[r2SCAN] amorphous InGaZnO4, Zn atom (bonded to 4 O; 3.13 Å from the defect) at an O vacancy holding one H (charge -1; as H on metal; the missing O was bonded to 1 In, 2 Ga and 1 Zn; nearest metals Ga at 2.0 Å, Zn at 2.0 Å, Ga at 2.2 Å, In at 2.4 Å and Zn at 3.3 Å) (remark: such values missed their lab check; a learned potential made the glass; it may ionize in a larger cell; metals trap two of the electrons, and in HSE06 such forms are almost never as stable as charge +1; the sign means little, as η is near 1): zinc-67 quadrupolar coupling C_Q = -17.8 MHz, asymmetry parameter η of the electric field gradient tensor = 0.93
[HSE06 on r2SCAN geometries] In-Zn-O in the amorphous phase (In:Zn at. ratio 1:5), Zn atom (bonded to 4 O; 3.47 Å from the defect) at interstitial H (charge +1; as a hydroxyl; nearest metals Zn at 2.4 Å, Zn at 2.4 Å, Zn at 2.4 Å, Zn at 2.5 Å and Zn at 2.5 Å) (remark: such values missed their lab check; a learned potential made the glass): zinc-67 quadrupolar coupling C_Q = -17.7 MHz
[r2SCAN] amorphous indium gallium zinc oxide with an atomic ratio of In:Ga:Zn = 1:1:4, Zn atom (bonded to 5 O; 3.85 Å from the defect) at an O vacancy holding one H (charge +1; as H on metal; the missing O was bonded to 2 Ga and 1 Zn; nearest metals Zn at 1.9 Å, Ga at 1.9 Å, Ga at 1.9 Å, Ga at 3.2 Å and Ga at 3.4 Å) (remark: such values missed their lab check; a learned potential made the glass; the sign means little, as η is near 1): zinc-67 quadrupolar coupling C_Q = -29.9 MHz, asymmetry parameter η of the electric field gradient tensor = 0.90
[LAK on r2SCAN geometries] amorphous indium gallium zinc oxide with an atomic ratio of In:Ga:Zn = 3:1:2, Zn atom (bonded to 5 O at 1.89 to 2.40 Å), quenched structure 2, no defects (remark: such values missed their lab check; a learned potential made the glass): zinc-67 quadrupolar coupling C_Q = -27.4 MHz
[HSE06 on r2SCAN geometries] Ga-Zn-O in the amorphous phase (Ga:Zn at. ratio 1:5), Zn atom (bonded to 5 O; 3.81 Å from the defect) at interstitial H (charge -1; as H on metal; nearest metals Ga at 1.6 Å, Zn at 2.0 Å, Zn at 2.8 Å, Zn at 2.9 Å and Zn at 3.1 Å) (remark: such values missed their lab check; a learned potential made the glass; usually not the lowest form at this charge; includes a lasting rearrangement of the glass): zinc-67 quadrupolar coupling C_Q = 18.6 MHz
[HSE06 on r2SCAN geometries] amorphous indium gallium zinc oxide with an atomic ratio of In:Ga:Zn = 1:2:1, Zn atom (bonded to 5 O; 3.59 Å from the defect) at an O vacancy holding two H (charge 0; as two H on metals; the missing O was bonded to 1 In, 2 Ga and 1 Zn; nearest metals Zn at 1.9 Å, Ga at 2.0 Å, In at 2.2 Å, Ga at 3.0 Å and Ga at 3.2 Å) (remark: such values missed their lab check; a learned potential made the glass; includes a lasting rearrangement of the glass): zinc-67 quadrupolar coupling C_Q = -23.7 MHz
[LAK on r2SCAN geometries] amorphous indium gallium zinc oxide with an atomic ratio of In:Ga:Zn = 2:1:2, Zn atom (bonded to 4 O; 3.64 Å from the defect) at interstitial H (charge +1; as a hydroxyl; nearest metals Ga at 2.4 Å, In at 2.4 Å, In at 2.7 Å, Zn at 2.8 Å and Zn at 3.0 Å) (remark: such values missed their lab check; a learned potential made the glass): zinc-67 quadrupolar coupling C_Q = -19.0 MHz
[r2SCAN] Ga-Zn-O in the amorphous phase (Ga:Zn at. ratio 1:2), Zn atom (bonded to 4 O; 3.54 Å from the defect) at interstitial H (charge -1; as H on metal; nearest metals Zn at 1.7 Å, Zn at 1.7 Å, Zn at 2.8 Å, Ga at 2.8 Å and Zn at 3.1 Å) (remark: such values missed their lab check; a learned potential made the glass; usually not the lowest form at this charge): zinc-67 quadrupolar coupling C_Q = -19.7 MHz, asymmetry parameter η of the electric field gradient tensor = 0.42